Simulation summary

Compound  Space group  Theory  Remark  Largest atomic spin magnetic moment [μB]
Na2NiO2  R-3m, #166  DFT-HSE06  doubtful: it relaxed to a cell whose proportions differ from the given one's by over 8%  1.731